First-principles data

Compound & Space group & System & Theory & Remark & Result \\
\hline
tetragonal Mn3V2Ta & P4/mmm & neutral Mn vacancy (next to 6 Mn, 4 Ta and 4 V), 24-atom cell, from the pure elements & MACE-MPA-0 (machine-learned potential) & - & formation energy 2.56 eV \\
orthorhombic ordered Rb2KAs0.75P0.25 & Imm2 & - & HSE06 & - & calculated band gap 0.51 eV \\
monoclinic GaZnMg & C2/m & neutral Ar interstitial, 24-atom cell, from the pure elements & r2SCAN & - & formation energy 4.26 eV \\
rhombohedral ordered Sn0.125Ge0.875 & R3 & neutral Ge vacancy (site 3 of 3), 32-atom cell & GFN1-xTB (tight binding) & - & density of states within about 0.4 eV of the Fermi level 0.337 states/eV per atom \\
orthorhombic Ga3Co2Sr & Cmcm & - & r2SCAN+rVV10 & - & density of states within about 0.4 eV of the Fermi level 0.692 states/eV per atom \\
tetragonal Pd2ScLa & P4/mmm & - & OFR2 & doubtful: it includes the strain energy of another functional's geometry & formation energy -0.78 eV per atom \\
trigonal YSb4Te7 & P-3m1 & Nb incorporated on the Sb sublattice (6-fold site), 1 in 12 & LDA & doubtful: it includes the strain energy of another functional's geometry & substitution energy 0.44 eV \\
W2S3Te & - & sheet & HISS & doubtful: the k-mesh, or the interpolation on it, may be too coarse & calculated widest gap near the Fermi level 2.229 eV; calculated gap between filled and empty levels 2.229 eV \\
Nb4VC2N3 & P3m1 & neutral N vacancy (site 3 of 3), 40-atom cell, from the pure elements & r2SCAN+D3(BJ) & - & formation energy 3.80 eV \\
MgLa2GeO6 & R-3 & K substituting for La, 1 in 6 & rev-vdW-DF2 & - & net spin moment of the cell 1.944 μB; largest spin moment on one atom 0.292 μB \\
cubic GaNb4S8 & F-43m & neutral O interstitial, 26-atom cell & GFN1-xTB (tight binding) & - & density of states within about 0.4 eV of the Fermi level 0.753 states/eV per atom \\
MgCd3HgTe5 & R3m & - & HSE06 & - & calculated widest gap near the Fermi level 1.116 eV; calculated gap between filled and empty levels 1.116 eV \\